| compound | space group | system | functional | remark | result |
|---|---|---|---|---|---|
| dissociative electron ionisation of an isolated ZnCl₂(PH₃) molecule into ZnCl₂⁺, neutral PH₃ and 2 outgoing electrons | - | - | PBE0-D3(BJ)//ωB97X-D3(BJ) | not checked against measurements | thermochemical threshold at 0 K 11.89 eV |
| rutile TiO2 | P42/mnm | interstitial Pd | r2SCAN | the spin is unsure; a lower state may be missing | number of unpaired spins in charge state +4 0.0; number of unpaired spins in charge state +3 1; number of unpaired spins in charge state +2 0.0; number of unpaired spins in charge state 0 0.0; local magnetic moment on the Pd atom in charge state +3, within its PAW sphere 0.55 μB |
| neutral Cr atom interacting with a neutral I atom in vacuum | - | lowest electronic state found, head-on collision, by centre-of-mass energy | scalar-relativistic LDA | not checked against measurements | distance of closest approach at 1 eV 1.871 Å; distance of closest approach at 3 eV 1.794 Å; distance of closest approach at 10 eV 1.629 Å; distance of closest approach at 30 eV 1.406 Å; distance of closest approach at 100 eV 1.122 Å; distance of closest approach at 300 eV 0.865 Å |
| tetragonal (P42/nmc) ZrO2 with uncompensated vacancies on 1.56% of the O sites | - | clamped to the polar phase's (111) plane at 0% biaxial strain, in its own lowest orientation, Zr32O63 cell | LDA | the same calculation in r2SCAN+rVV10 missed its lab check | mean static k value at fixed strain 41.9; strain-clamped static relative permittivity normal to the film, c axis at about 55° to the normal 41.3; minimum principal value of the static relative permittivity tensor at fixed strain 20.1; second-largest principal static permittivity at constant strain 51.3; maximum principal value of the clamped static dielectric tensor (constant strain) 54.2 |
| cyclo[CH(SiCl₃)CHCHCHCH]* → Cp(ads) + SiCl₃* on the Si-terminated (10-12) surface of TaSi₂ | - | - | rev-vdW-DF2 | this method missed its lab check | reaction barrier measured from the adsorbed reactant 1.59 eV; transition-state energy referenced to the vapor-phase reactant 0.29 eV |
| clean Ru(0001) | - | surface Ru atom (bonded to 9 Ru, and to Cl of the adsorbate; level with the adsorbate-free surface's top heavy atom; one of 3 alike) beside reacted AlCl3 (split into AlCl2 (on Ru) and Cl (on Ru)), coverage 0.99 per nm² | r2SCAN ΔSCF on r2SCAN+rVV10 geometries | its lab check passed, but had no case like this; other products may be lower | Ru 3d5/2 BE (vs. EF, one-point calibration to experiment) 279.74 eV; ΔEB(Ru 3d5/2) relative to the substrate line -0.26 eV; Ru 3d5/2 core-level shift excluding final-state screening, relative to the same line of the substrate -0.20 eV; core-hole screening contribution to the Ru 3d5/2 BE shift relative to the substrate signal -0.06 eV |
| Pt₂Si | I4/mmm, tetragonal | Si vacancy defect | PBEsol | the same calculation in r2SCAN missed its lab check on diffusion in compounds | effective E_f of the defect in stoichiometric material at 300 °C 1.29 eV |
| amorphous InGaZnO₄ | - | O atom (neighbours Ga at 1.92 Å (which has 4 O), Zn at 1.97 Å (4 O), In at 2.13 Å (5 O), Zn at 2.25 Å (5 O); 2.48 Å from the defect) at an O vacancy (charge 0; the missing O was bonded to 3 In and 1 Ga; nearest metals Ga at 1.8 Å, In at 2.0 Å, In at 2.3 Å, In at 2.6 Å and Ga at 3.6 Å) | r2SCAN with half a core hole | such values missed their lab check; a learned potential made the glass; it may ionize in a larger cell | O K-edge absorption onset shift relative to the same atom without the defect -0.72 eV; centre-of-gravity shift of the O K-edge absorption spectrum with respect to the same atom in the defect-free cell -0.42 eV |
| a-HfO₂ with 6.7 F/nm² | - | inhibitor layer of aniline (bound by aniline → aniline*), 1.19 nm² cell, 0.8 molecules per nm² | transition-state theory on rev-vdW-DF2//r2SCAN+rVV10 | r2SCAN+rVV10 missed its lab check on layers' densities and losses; one patch of a glass that a learned potential made; the slab has a lower form | log10(k_des/s⁻¹) for molecular desorption at 150 °C 3.0; log10(k_des/s⁻¹) for molecular desorption at 250 °C 5.8; log10(k_des/s⁻¹) for molecular desorption at 350 °C 7.6; log10(k_des/s⁻¹) for molecular desorption at 450 °C 9.0 |
| neutral S atom interacting with a neutral Zr atom in vacuum | - | lowest electronic state found, relative to the separate atoms | scalar-relativistic r2SCAN | not checked against measurements; r2SCAN's free Zr atom has a configuration that isn't the lowest in CCSD(T) | interatomic potential at 0.9 Å 180.8 eV; interatomic potential at 1 Å 116.4 eV; interatomic potential at 1.1 Å 74.28 eV; interatomic potential at 1.2 Å 47.48 eV; interatomic potential at 1.3 Å 30.13 eV; interatomic potential at 1.4 Å 18.20 eV |
| Cu native-oxide surrogate, Cu₂O(100) with 5.6 bridging OH per square nanometer | - | reaction O-H* + CoCp(CO)2 → O-Co(CO)2* + CpH (CoCp(CO)2 = dicarbonyl(cyclopentadienyl)cobalt), 1.43 nm² cell | rev-vdW-DF2//r2SCAN+rVV10 | r2SCAN+rVV10 missed its lab check on barriers; its electronic state is in doubt | ETS − EIS, with the adsorbed state as initial state (IS) 1.58 eV; saddle-point energy relative to the isolated reactants 0.92 eV |
| α-Si₃N₄ | - | Br dopant on a N site, on the 6c site with 3 Si neighbours at a mean 1.73 Å | r2SCAN | - | number of unpaired spins in charge state +2 0.0; number of unpaired spins in charge state 0 0.0; number of unpaired spins in charge state -1 1; number of unpaired spins in charge state -2 0.0; number of unpaired spins in charge state -3 1; local magnetic moment on the Br atom in charge state -1, within its PAW sphere 0.04 μB |
| oxygen vacancy (V_O) in the vicinity of the GeO₂/Ge(001) interface | - | 0.6 Å into the amorphous GeO2 from interface 1, total charge 0, reaction: Ge-Ge + HF → Ge-F + H-Ge | HSE06 | one path at one site in one model; the bonds that change differ from those named; may include a change elsewhere in the stack; not checked against measurements | barrier for the forward reaction 1.00 eV |
| reaction 3 Ni(acac)2(g) + AlCl3(g) + 9/2 H2(g) → Ni3Al(s) + 6 CH3CCC(CH3)O(g) + 3 HCl(g) + 6 H2O(g) | - | acac: acetylacetonate | ωB97M(2) with measured sublimation enthalpies and rev-vdW-DF2's formation energy of the solid | the same calculation in ωB97M-V missed its lab check | reaction enthalpy ΔH at T = 298 K 12.76 eV |
| amorphous InGaZnO_x (In/Ga/Zn molar ratio 3/1/1) | - | O atom (bonded to 3 In; to 3 In and 1 Zn without the defect; 1.83 Å from the defect) at an O vacancy (charge +2; the missing O was bonded to 3 In; nearest metals In at 2.1 Å, In at 2.2 Å, In at 2.3 Å, In at 3.2 Å and In at 3.3 Å) | HSE06 on r2SCAN geometries | such values missed their lab check; a learned potential made the glass; the sign means little, as η is near 1 | ¹⁷O quadrupolar coupling constant C_Q 4.40 MHz |
| α-cristobalite SiO2(101) with 2.4 OSiMe3 and 2.4 OH per nm² | - | surface C atom (bonded to 3 H, and to C of the adsorbate; 1.2 Å below the adsorbate-free surface's top heavy atom) beside reacted butanal (turned into C5H11O (with CH3 from the slab, on Si)), coverage 0.61 per nm² | HSE06 ΔSCF on r2SCAN+rVV10 geometries | its lab check passed, but had no case like this; one of several forms of this termination; other products may be lower | C 1s core-level binding energy (CLBE, from the surface's pre-adsorption vacuum level, aligned to one measured peak) 289.23 eV |